First-principles data

BaCaIn2Al2Te8 [P422] by DD-r²SCANH => calculated VBM–CBM gap 1.8 eV